First-principles data

We ran r²SCAN on Y6N3SeS2 (space group C2/m) and found that its 3p orbital population per S atom (occupied states) is 4.7 and its centroid of the occupied S 3p PDOS (E_F = 0) is -4.91 eV. We ran r²SCAN+rVV10 on Ag3CsSe5Tb2 (space group Cmcm, no. 63) and found that its 5p orbital population per Cs atom (occupied states) is 6.0, its occupied Cs 5p band centre relative to the VBM is -8.33 eV, its 4d orbital population per Ag atom (occupied states) is 9.8, its occupied Ag 4d band centre relative to the VBM is -3.84 eV, its 5d orbital population per Tb atom (occupied states) is 1.9 and its 4p orbital population per Se atom (occupied states) is 4.8. When Cs2F8PaTl (space group I-4m2, no. 119) is calculated with r²SCAN, the 5p orbital population per Cs atom (occupied states) is 5.9, the occupied Cs 5p band centre relative to the VBM is -4.94 eV, the 6s orbital population per Tl atom (occupied states) is 1.9, the occupied Tl 6s band centre relative to the VBM is -1.43 eV, the 6p orbital population per Tl atom (occupied states) is 0.3 and the occupied Tl 6p band centre relative to the VBM is -2.53 eV. We ran r²SCAN+rVV10 on C12H34B12N4 (space group P-1, no. 2) and found that its 2p orbital population per N atom (occupied states) is 3.1 and its occupied N 2p band centre relative to the VBM is -5.78 eV. When GaPt2 (space group Pnma, no. 62) is calculated with r²SCAN, the 5d orbital population per Pt atom (occupied states) is 9.0, the centroid of the occupied Pt 5d PDOS (E_F = 0) is -3.47 eV, the 4s orbital population per Ga atom (occupied states) is 1.1, the centroid of the occupied Ga 4s PDOS (E_F = 0) is -7.81 eV, the 4p orbital population per Ga atom (occupied states) is 2.2 and the centroid of the occupied Ga 4p PDOS (E_F = 0) is -4.81 eV. When Ni3Sc3Zn8 (space group Immm, no. 71) is calculated with r²SCAN, the 3d orbital population per Sc atom (occupied states) is 2.1, the centroid of the occupied Sc 3d PDOS (E_F = 0) is -1.94 eV, the 3d orbital population per Ni atom (occupied states) is 9.0, the centroid of the occupied Ni 3d PDOS (E_F = 0) is -1.90 eV, the 3d orbital population per Zn atom (occupied states) is 10 and the centroid of the occupied Zn 3d PDOS (E_F = 0) is -7.54 eV. We ran r²SCAN+U on KMnMo2O8 (space group P-1, no. 2) and found that its 2p orbital population per O atom (occupied states) is 4.8 and its occupied O 2p band centre relative to the VBM is -2.83 eV. When Al4LaMn (space group Cmcm, no. 63) is calculated with r²SCAN, the 3p orbital population per Al atom (occupied states) is 2.1 and the centroid of the occupied Al 3p PDOS (E_F = 0) is -3.04 eV.